We ran PBE+D4 on the (101) surface of stishovite (SiO2) [P42/mnm] (4.5 Å film) (remark: doubtful: it includes the strain energy of another functional's geometry) and found that its surface energy is 1.28 J/m2. Measurements on SiO2 (amorphous) find a mean surface energy of 0.259 J/m² (296 K, surface enthalpy, dried precipitated silica gel, heat of solution calorimetry).
We ran r2SCAN on a (110) slab of LaGaSb₂ (lanthanum gallium antimonide) [C222₁] (4.3 Å slab) (remark: doubtful: it includes the strain energy of another functional's geometry) and found that its surface energy is 0.78 J/m2.
When a (11-20) slab of TlIn intermetallic [R-3m] (10.4 Å slab) is calculated with revPBE, the surface energy is 0.26 J/m2.
We ran r2SCAN on the (100) ordered InP₀.₆Sb₀.₄ surface [Imm2] (8.6 Å slab) and found that its surface energy is 0.54 J/m2.
When a (11-20) slab of TaVN₂ (tantalum vanadium nitride) [P-6m2] (4.3 Å slab) is calculated with SevenNet-0 (machine-learned potential), the surface energy is 1.95 J/m2.
When a (001) slab of TaFeP (tantalum iron phosphide) [Pnma] (3.4 Å slab) is calculated with PBEsol (remark: doubtful), the surface energy is 3.05 J/m2.
When the (11-20) surface of delta-WN [P-6m2] (5.7 Å film) is calculated with SevenNet-l3i5 (machine-learned potential), the surface energy is 1.62 J/m2.
When the (100) tetragonal double perovskite Sr₂GaSbO₆ surface (5.5 Å slab) is calculated with r2SCAN+D3(BJ) (remark: doubtful: it includes the strain energy of another functional's geometry), the surface energy is 1.35 J/m2.
When the (11-20) In₂NP surface [R3m] (5.7 Å slab) is calculated with PBEsol, the surface energy is 0.72 J/m2.
When the (101) tetragonal TlInTe₂ surface (10.9 Å slab) is calculated with PET-MAD-S 1.6 (machine-learned potential), the surface energy is 0.37 J/m2.
When the (010) ordered Ga₀.₅Al₀.₅As surface [Pmc2₁] (6.9 Å slab) is calculated with PBE (remark: doubtful: it includes the strain energy of another functional's geometry), the surface energy is 0.63 J/m2.
We ran LDA on the (001) monoclinic Ag₂CO₃ surface (4.9 Å slab) (remark: doubtful: it includes the strain energy of another functional's geometry) and found that its surface energy is 0.72 J/m2.